DFT results

[r2SCAN+rVV10] adsorbate-free Mo(110), band of the symmetric C-H stretch of CH3 bonded to Pt (one mode per cell) at the reacting site after the step Pt(MeCp)Me3 → Pt(MeCp)Me2* + Me*, slab model with a cell area of 1.1 nm² (remark: not checked against measurements; other bonds also changed, which the equation doesn't show; the product may have lower forms): IR intensity per cell from the dynamic dipole normal to the surface = 28 km/mol
[r2SCAN+rVV10//rev-vdW-DF2] H2O* → OH* + H* on Ir(211) precovered with 1.8 CH2CHCH2/nm², periodic surface cell of 1.09 square nanometres (remark: the same calculation in rev-vdW-DF2 missed its lab check on clean surfaces' barriers; any barrier to entering the layer is left out): energy of the activated complex relative to the reactant in the gas phase = -0.17 eV
[r2SCAN+rVV10] α-cristobalite SiO2(101) surface with 4.9 single silanol groups per nm², band of the scissor of OH2 bonded to Mg (one mode per cell) at the reacting site before the step Mg-O-H* + Hf(NMe2)4 → Mg-O-Hf(NMe2)3* + HNMe2 (earlier: MgCp2 binds at O-H and loses Cp as CpH, then H2O replaces the grafted group's Cp with OH, releasing CpH), slab model with a cell area of 1.6 nm² (remark: such values missed their lab check in r2SCAN+rVV10; other bonds also changed, which the equation doesn't show): ν̃_harm = 1624 cm^-1, harmonic wavenumber ν̃ of the deuterated analogue (D instead of H) = 1188 cm^-1
[r2SCAN+rVV10] non-polar orthorhombic HfO2 (space group Pbcn) doped with 6.25 cat.% Nd and charge-balanced by oxygen vacancies on 1.56% of oxygen sites, +2% biaxial strain relative to the polar phase's (111) plane, lowest-energy orientation for this phase, one Hf30Nd2O63 SQS cell (remark: not checked against measurements): smallest of the three pseudocubic lattice parameters = 5.047 angstrom, intermediate pseudocubic lattice parameter = 5.206 angstrom, largest of the three pseudocubic cell lengths = 5.500 angstrom
[DD-r2SCAN] germanium, S_Ge–Bi_Ge, ground-state configuration in each charge state: charge-state -1 relaxation volume, Fermi level pinned to the valence band edge = 16.3 Å^3, relaxation volume at charge -1, Fermi level at the bottom of the conduction band = 8.6 Å^3, lower bound over defect orientations of the formation energy change per unit tensile biaxial strain in the (001) plane, charge -1, Fermi level at VBM = -149 meV/%, biaxial strain coefficient of the defect formation energy ((001) plane, tensile positive), highest value over all orientations, charge state -1, Fermi energy at the valence-band edge = 4 meV/%, strain derivative of the defect formation energy for uniaxial stress along [110] (tensile strain positive), charge state -1, EF at the VBM, minimum over defect orientations = -92 meV/%, max. dE_f/dε over orientations (uniaxial stress ∥ [110], tensile ε > 0, q = -1, EF = E_VBM) = 21 meV/%
[HSE06 on r2SCAN geometries] amorphous 1:4:1 indium-gallium-zinc oxide, Ga atom (neighbours O at 1.84, 1.85, 1.87 and 1.91 Å; nearest metal Ga at 3.09 Å; 3.48 Å from the defect) at an O vacancy with one H 4.3 Å away (charge 0; as H on metal; the missing O was bonded to 3 Ga; the metals nearest to the vacant site are Ga at 1.7 Å, Zn at 2.0 Å, In at 2.1 Å, Ga at 3.1 Å and Zn at 3.4 Å) (remark: not checked against measurements; a learned potential made the glass; this method's Ga and In couplings were 30 to 70% too small in two measured radicals; the isotropic part lacks core polarization; this form is never the stable one in HSE06): isotropic average Tr(A)/3 of the ⁶⁹Ga hyperfine tensor = 31.1 MHz, ⁶⁹Ga hyperfine tensor eigenvalue closest to zero = 28.9 MHz, ⁶⁹Ga hyperfine principal value (intermediate in magnitude) = 29.2 MHz, ⁶⁹Ga hyperfine principal value (largest in magnitude) = 35.1 MHz
[r2SCAN+rVV10] (11-20)-oriented 4H-SiC with its surface capped by H atoms, neutral As atom on Si's site, computational cell spanning 1.07 nm^2 (remark: its k-points omit Γ, so the gap may be too wide): HOMO energy of the slab with As in the top atomic layer vs. vacuum = -4.46 eV, vacuum-aligned LUMO of the slab with arsenic in the top atomic layer = -3.18 eV, top of the occupied states of the slab with As in the second atomic layer, relative to vacuum = -1.97 eV, lowest unoccupied state of the slab with As in the second layer from the surface, relative to E_vac = -1.87 eV
[optB86b-vdW] parallel GaSe bilayer at 50% of the interlayer displacement from AbbA BccB to AbbA CaaC stacking, biaxial strain of -2%, stacking sequence read from the bottom up, capital letters denote anions (remark: not checked against measurements; sensitive to the choice of valence shells): ΔE vs. AbbA BccB stacking = 13.05 meV per unit cell, interlayer distance between facing atomic planes = 3.362 angstrom